AlCl2I* → AlClI* + Cl* over the clean Al-terminated D023-ZrAl3(110) surface | optB88-vdW//rev-vdW-DF2 (remark: the same calculation in rev-vdW-DF2 missed its lab check) | energy barrier for the surface reaction from the adsorbed initial state 0.09 eV | energy of the activated complex relative to the reactant in the gas phase -2.23 eV
surface reaction cyclo[CCHCHCHCH]* → cyclo[CCCHCHCH]* + H* over the Al-terminated (10-11) plane of Ni2Al3 | optB88-vdW//rev-vdW-DF2 (remark: the same calculation in rev-vdW-DF2 missed its lab check; the barrier may be far too high, as the path may not begin at the reactant's lowest pose) | energy barrier for the surface reaction from the adsorbed initial state 1.38 eV
BHN(C(CH3)(NCH3))(CH3)* + H* formation from BH2N(C(CH3)(NCH3))(CH3)* on a (111)-oriented Rh surface | r²SCAN+rVV10//rev-vdW-DF2 (remark: the same calculation in rev-vdW-DF2 missed its lab check; a lower, chelated state may have been missed; the slab's lower magnetic state isn't used) | energy barrier for the surface reaction from the adsorbed initial state 0.04 eV
Ru(dmbd)(CO)3* → Ru(CO)3* + dmbd* on Ru(0001) at 7.5 CO per nm² precoverage, 1.59 nm² cell, dmbd: 2,3-dimethylbutadiene | r²SCAN+rVV10//rev-vdW-DF2 (remark: the same calculation in rev-vdW-DF2 missed its lab check on clean surfaces' barriers; DFT didn't follow the whole path; an earlier saddle may be higher) | energy barrier for the surface reaction from the adsorbed initial state 2.10 eV | energy of the activated complex relative to the reactant in the gas phase -1.84 eV
the reaction Al(Cp)* → Al* + (Cp)* on Al-terminated NiAl(100) | rev-vdW-DF2 (remark: this method missed its lab check; an adsorbate's ring lies on the surface, and has nearly left its metal; the barrier may be far too high, as the path may not begin at the reactant's lowest pose) | energy barrier for the surface reaction from the adsorbed initial state 0.59 eV
reaction HfCpNCl* → HfCpN* + Cl* on Hf/N-terminated HfN(100) | rev-vdW-DF2 (remark: this method missed its lab check) | energy barrier for the surface reaction from the adsorbed initial state 0.83 eV
reaction Cu(P(CH3)3)(Cp)* → Cu(Cp)* + P(CH3)3* on Al-terminated θ-CuAl2(001) precovered with 6.6 CH3 per nm², in-plane cell area 1.83 nm² | r²SCAN+rVV10//rev-vdW-DF2 (remark: the same calculation in rev-vdW-DF2 missed its lab check on clean surfaces' barriers; the surface itself rearranges; the layer rearranges into a higher form than its reference, and a lower one may exist) | energy barrier for the surface reaction from the adsorbed initial state 0.79 eV | energy of the activated complex relative to the reactant in the gas phase 0.32 eV
reaction MoO2(acac)2* → MoO2(acac)* + acac* on Mo(110) precovered with 14.3 Al per nm², 1.75 nm² cell, acac: acetylacetonate | rev-vdW-DF2 (remark: this method missed its lab check on clean surfaces' barriers; the barrier may be too high, as the path starts above the reactants' lowest state; a lower path, on which other bonds change too, may exist; only an estimate, as no saddle converged; further bonds break past the saddle) | energy barrier for the surface reaction from the adsorbed initial state 1.65 eV | energy of the activated complex relative to the reactant in the gas phase -3.44 eV | transition-state energy relative to that on the clean surface, both referenced to the gas phase 2.52 eV
reaction dmap* → CH3CHCH2N(CH3)CH3* + O* on Ni/Si-terminated NiSi(010) (axes b < a < c), dmap: 1-dimethylamino-2-propoxide | rev-vdW-DF2 (remark: this method missed its lab check) | energy barrier for the surface reaction from the adsorbed initial state 1.36 eV
TiBr4* dissociation into TiBr3* and Br* on the Si-terminated C49-TiSi2(021) surface (a < c < b) | rev-vdW-DF2 (remark: this method missed its lab check; an adsorbed state has a lower form, perhaps behind a barrier; DFT didn't follow the whole path) | energy barrier for the surface reaction from the adsorbed initial state 0.06 eV
the reaction Co(acac)3* → Co(acac)2* + acac* on Si-terminated CoSi2(111) precovered with 5.4 Cl per nm², 1.49 nm² cell, acac: acetylacetonate | optB88-vdW//rev-vdW-DF2 (remark: the same calculation in rev-vdW-DF2 missed its lab check on clean surfaces' barriers; the barrier may be far too high, as the path may not begin at the reactant's lowest pose; a lower path may have been missed; DFT didn't follow the whole path) | energy barrier for the surface reaction from the adsorbed initial state 0.77 eV | energy of the activated complex relative to the reactant in the gas phase -0.66 eV
(CH3)3CNH2* → CH3C(CH2)(CH3)NH2* + H* on Ir(111) precovered with 6.8 Cl/nm², in-plane cell area 1.03 nm² | RPBE//rev-vdW-DF2 (remark: the reactant is unbound in this method, so this means little) | energy barrier for the surface reaction from the adsorbed initial state 0.85 eV
splitting of surface-bound HF into adsorbed fluorine and hydrogen atoms on Al/Ru-terminated RuAl(110) | rev-vdW-DF2 (remark: this method missed its lab check) | energy barrier for the surface reaction from the adsorbed initial state 0.19 eV | energy of the activated complex relative to the reactant in the gas phase -0.08 eV
cyclo[CHCHCHCHCHCHCHCH]* + * → cyclo[CCHCHCHCHCHCHCH]* + H* on Al/Cu-terminated CuAl(001) of the η2 phase, Miller indices referred to axes with b < c < a | RPBE//rev-vdW-DF2 (remark: a much lower path may exist) | energy barrier for the surface reaction from the adsorbed initial state 1.85 eV | energy of the activated complex relative to the reactant in the gas phase 0.67 eV
dissociation of adsorbed HN(CH3)2 into adsorbed N(CH3)2 and H on Mo/Si-terminated tetragonal MoSi2(110) | optB88-vdW//rev-vdW-DF2 (remark: the same calculation in rev-vdW-DF2 missed its lab check) | energy barrier for the surface reaction from the adsorbed initial state 1.39 eV | energy of the activated complex relative to the reactant in the gas phase -0.01 eV